Within r2SCAN+rVV10, the SrPd2(100)/Cu3NbSe4(100) interface is found to have a shortest distance across of 2.40 Å and an interface dipole of -0.673 eV.
Within r2SCAN+rVV10, cubic Co2ZrSc [Fm-3m] (partner: MgO(001), face: (1 0 0)) is found to have a work of adhesion to MgO(001) by r2SCAN+rVV10 of 2.24 J/m².
Fm-3m Au(100) on Fm-3m ScN(100) was studied in r2SCAN+rVV10 (remark: this method failed a lab check: work of separation), where its work of separation equals 1.27 J/m².
the GaAs/GaSb0.4375As0.5625 heterojunction, strained to GaAs (001) was studied in HSE06 + spin-orbit coupling, where its electron barrier from the first layer into the second equals 0.151 eV, its hole barrier from the first layer into the second equals -0.589 eV, its calculated first layer's gap equals 1.30 eV and its calculated second layer's gap equals 0.866 eV.
Within r2SCAN+rVV10 with HSE06 band edges, BaS(100) with a PbClF(001) overlayer is found to have a valence offset (film less substrate) of -1.85 eV and a conduction offset (film less substrate) of -0.625 eV.
the InAs/Ga0.25Al0.75Sb heterojunction, strained to GaSb (001) was studied in HSE06 + spin-orbit coupling, where its electron barrier from the first layer into the second equals 1.39 eV, its hole barrier from the first layer into the second equals -0.300 eV, its calculated first layer's gap equals 0.263 eV and its calculated second layer's gap equals 1.35 eV.
the Ga0.875Al0.125N/Ga0.75In0.25N heterojunction, strained to In0.125Ga0.875N (0001) was studied in HSE06 + spin-orbit coupling (remark: this method failed a lab check: barrier for holes), where its hole barrier from the first layer into the second equals -0.239 eV.
Within r2SCAN+rVV10, the δ-NbN(100)/MgO(100) interface, fit 2 is found to have a shortest distance across of 2.13 Å and an interface dipole of 1.50 eV.
the FeSi2(010)/KBrO3(11-20) interface was studied in r2SCAN+rVV10, where its work of separation equals 3.28 J/m², its shortest distance across equals 1.59 Å and its interface dipole equals -0.00289 eV.
In0.0625Ga0.9375As/AlP on GaAs0.1875P0.8125(110) was studied in HSE06 + spin-orbit coupling, where its electron barrier from the first layer into the second equals -0.301 eV, its hole barrier from the first layer into the second equals 1.39 eV, its calculated first layer's gap equals 1.15 eV and its calculated second layer's gap equals 2.24 eV.
Within r2SCAN+rVV10, the SrTiO3(100)/LaP(100) interface is found to have a work of separation of 0.968 J/m², a shortest distance across of 2.40 Å and an interface dipole of 0.133 eV.
cubic ZnS(110) with a ZnF2(110) overlayer was studied in r2SCAN+rVV10 with HSE06 band edges, where its valence offset (film less substrate) equals -3.17 eV and its conduction offset (film less substrate) equals -0.418 eV.
the NaF(100)/KBr(100) interface was studied in r2SCAN+rVV10, where its work of separation equals 0.214 J/m², its shortest distance across equals 2.83 Å and its interface dipole equals -0.787 eV.
Within r2SCAN+rVV10, the TbMg(110)/tetragonal ZrO2(101) interface, fit 3 (remark: this method failed a lab check: work of separation) is found to have a work of separation of 1.72 J/m².
orthorhombic Zr3P(101) [Pnma] was studied in r²SCAN, where its surface energy equals 1.86 J/m2.
Within r2SCAN+rVV10, the LaS(100)/CaS(100) interface (remark: this method failed a lab check: work of separation) is found to have a work of separation of 1.37 J/m².
Within derived from HSE06 and from an estimate of the branch point (r2SCAN+rVV10), tetragonal CdSrPF [P4/nmm] is found to have a shifted height of the branch point above the valence-band top of 0.2 eV.
the NaF(100)/4H SiC(10-10) interface was studied in r2SCAN+rVV10, where its work of separation equals 0.945 J/m², its shortest distance across equals 1.74 Å and its interface dipole equals -2.16 eV.
Within r2SCAN+rVV10, the WC(10-10)/RhSi(100) interface is found to have a work of separation of 3.49 J/m², a shortest distance across of 1.96 Å and a contact potential of 0.755 eV.
Within r2SCAN+rVV10 with HSE06 band edges, Fm-3m AgBr(100) on I4/mmm Ba2ZrO4(001) is found to have a valence offset (film less substrate) of 1.59 eV and a conduction offset (film less substrate) of -1.08 eV.
Within r2SCAN+rVV10, the Ir(110)/ZrTe(11-20) interface, fit 3 is found to have a work of separation of 3.79 J/m², a shortest distance across of 2.53 Å and a contact potential of 1.54 eV.
Within HSE06 + spin-orbit coupling, the GaSb/In0.6875Al0.3125As0.9375Sb0.0625 heterojunction, strained to In0.875Al0.125As (110) is found to have an electron barrier from the first layer into the second of -0.703 eV, a hole barrier from the first layer into the second of 0.760 eV, a calculated first layer's gap of 0.674 eV and a calculated second layer's gap of 0.731 eV.
Within r2SCAN+rVV10, the Pt(111)/MgI2(0001) interface is found to have a shortest distance across of 3.06 Å and an interface dipole of 1.37 eV.
Within r2SCAN+rVV10, the LiCl(100)/MgSiAs2(001) interface is found to have a work of separation of 0.242 J/m², a shortest distance across of 2.44 Å and an interface dipole of -1.88 eV.